With r²SCAN+U, with Eu²⁺ and U = 5 eV, we obtain for Eu2GeO4 in P21 a lowest empty 4f level in r2SCAN+U of 12.8 eV and an energy position of the topmost occupied 4f state from r²SCAN+U of 2.3 eV. With r²SCAN+U, with Eu²⁺ and U = 5 eV, we obtain for EuInBS3 in C2/m a lowest empty 4f level in r2SCAN+U of 9.4 eV and an energy position of the topmost occupied 4f state from r²SCAN+U of -0.7 eV. Calculations on EuSiF6 in P42/mcm with r²SCAN+U, with Eu²⁺ and U = 5 eV yield a lowest empty 4f level in r2SCAN+U of 14.9 eV and an energy position of the topmost occupied 4f state from r²SCAN+U of 3.9 eV. With r²SCAN+U, with Eu²⁺ and U = 5 eV, we obtain for EuSO4 in P21/c a lowest empty 4f level in r2SCAN+U of 13.5 eV and an energy position of the topmost occupied 4f state from r²SCAN+U of 2.6 eV. With r²SCAN+U, with Eu²⁺ and U = 5 eV, we obtain for EuRh2Sb in Cmcm a lowest empty 4f level in r2SCAN+U of 9.0 eV and an energy position of the topmost occupied 4f state from r²SCAN+U of -0.9 eV. Calculations on europium monotelluride (EuTe) in P63/mmc, hexagonal with r²SCAN+U, with Eu²⁺ and U = 5 eV yield a lowest empty 4f level in r2SCAN+U of 9.2 eV and an energy position of the topmost occupied 4f state from r²SCAN+U of -1.2 eV. Calculations on Eu2Pd5AuH in Pmmm, orthorhombic with r²SCAN+U, with Eu²⁺ and U = 5 eV yield a lowest empty 4f level in r2SCAN+U of 9.3 eV and an energy position of the topmost occupied 4f state from r²SCAN+U of -0.6 eV. With r²SCAN+U, with Eu²⁺ and U = 5 eV, we obtain for EuInBS4 in Cc, monoclinic a lowest empty 4f level in r2SCAN+U of 10.2 eV and an energy position of the topmost occupied 4f state from r²SCAN+U of -0.3 eV.